First-principles data

- cubic PbHfO3: TPSS electron effective mass m* 0.26 m_0